| formula | symmetry | system | theory | d(Cl–O) at the defect [Å] |
|---|---|---|---|---|
| monoclinic ZrO2 | P21/c | nearest-neighbor V_{Zr}–Cl_{O} pair, q = -1, 3-coordinate O site, point group C1 | HSE06 at r2SCAN's lattice | 1.643 |